DFT results

Calculations on WRu3O8 (space group Immm) with DFT-PBEsol yield an elastic Debye temperature of 514.7 K.
Calculations on orthorhombic Ti₂Al₃ (space group No. 43) with DFT-PBEsol yield an elastic Debye temperature of 602.3 K.
With SevenNet-l3i5 (machine-learned potential), we obtain for monoclinic Y₅Ta₂O₁₂ (space group No. 12) an elastic Debye temperature of 434.4 K.
With DFT-r2SCAN, we obtain for rhombohedral CdGeIn₄O₈ (space group No. 160) an elastic Debye temperature of 269.4 K.
With DFT-PBEsol, we obtain for rhombohedral Ba₂Au (space group No. 166) an elastic Debye temperature of 94.65 K.
Calculations on rhombohedral Sr₂PdPt (space group No. 160) with HSE12 yield an elastic Debye temperature of 125.9 K.
Calculations on monoclinic SrMgYWO₆ (space group No. 8) with DFT-HSE06 yield an elastic Debye temperature of 479.1 K.
Calculations on tetragonal YSc₂InN₄ (space group No. 119) with DFT-PBEsol yield an elastic Debye temperature of 660.0 K.